## hydroxylated monoclinic HfO2(-111), with 2.3 terminal OH and 2.3 bridging OH per nm², surface Hf atom (bonded to 6 O, and to N of the adsorbate; 1.5 Å below the adsorbate-free surface's top heavy atom) beside the adsorbed product of the step O-H* + O-Hf(NMe2)3* → (O)2Hf(NMe2)2* + HNMe2 (earlier: Hf(NMe2)4 binds at O-H and loses NMe2 as HNMe2), coverage 0.76 per nm²
r²SCAN ΔSCF on r²SCAN+rVV10 geometries results
remark: its lab check passed, but had no case like this; its calibration, in a metal, may not carry over; the product may have lower forms; less sure for a transition metal in a compound
Hf 4f7/2 XPS peak position on a binding-energy scale zeroed at the adsorbate-free surface's vacuum level and calibrated with one measured line: 21.25 eV